Crystal  Space group  Case  Functional  Result
RuFe2Ni  P4/mmm  at 5 GPa  DFT (PBE)  length of lattice vector a 3.001 Å; c-axis length 5.261 Å; calculated density 9.515 g/cm^3; nearest-neighbor distance averaged over all atoms 2.475 Å; smallest first-neighbour distance of nickel 2.453 Å; distance from nickel to the furthest atom in its first coordination sphere 3.001 Å
orthorhombic GdCoSn  Pnma, No. 62  -  PBE+U  length of lattice vector a 7.152 Å; lattice constant b 4.467 Å; c-axis length 7.739 Å